Simulation summary

| Compound | Case | Method | Lattice parameter along the a axis [Å] | Lattice parameter b [Å] | Mean nearest-neighbor separation [Å] | Thickness d from the bottommost to the topmost atom [Å] |
|---|---|---|---|---|---|---|
| ruthenium diboride | (110)-cut slab, ca. 7 Å thick | GGA-PBEsol | 4.025 | 5.436 | 1.882 | 5.526 |